First-principles data

Calculations on a Fe substitutional on Pt in InCuAuPt [I-4m2, tetragonal] (on 1 of 8 sublattice sites) with r²SCAN yield an a-axis length of 4.026 angstrom, a cell length c of 7.909 angstrom, a doped-site bond distance d_avg, averaged over the 12 nearest neighbours of 2.805 angstrom and a ΔV/V (per-atom volumes) of -0.164 %.
With GGA-PBEsol, we obtain for Ca substituting for Ga in wurtzite GaP [P63mc] (1 in 18) (remark: doubtful) a total spin moment ms of the cell of 0.270 μB and a largest local spin magnetic moment μ_spin of 0.027 μB.
With r²SCAN, we obtain for a (11-20)-oriented surface of ordered In0.5Ga0.5As [R-3m, rhombohedral] (9.6 Å slab) an average nearest-neighbor distance of 2.585 angstrom, a slab thickness between the outermost nuclei of 8.604 angstrom and a minimum distance between any two atoms of 2.461 angstrom.
Calculations on a (11-20)-oriented surface of Ni2HfAs2 [P-3m1, trigonal] (7.9 Å slab) with GGA-PBEsol yield a γ_surf of 1.43 J/m².
Calculations on a (110)-oriented surface of ZnCuAuHf [F-43m, cubic] (4.5 Å slab) with r²SCAN yield a work function Φ of 4.42 eV.
Calculations on a (110)-oriented film of PtIrGe4 (t ≈ 8 Å, outermost Ir atoms replaced with Co) with HSE yield a calculated bandgap energy of 0.00 eV.
With PBEsol+SOC, we obtain for UAsS [I4/mmm, tetragonal] (remark: doubtful) a density of electronic states g(E) within roughly 0.2 eV on either side of the Fermi level of 1.304 states/eV per atom, a largest local spin magnetic moment μ_spin of 1.421 μB and a maximum on-site orbital magnetic moment (absolute value) of 1.825 μB. Measurements on UAsS (P4/nmm) find an ordered moment of 1.14 μB (for U, neutron diffraction).
Calculations on a (100)-oriented surface of AlPt2Sc3 [Immm, orthorhombic] (5.3 Å slab) with r²SCAN yield a work function Φ of 3.54 eV.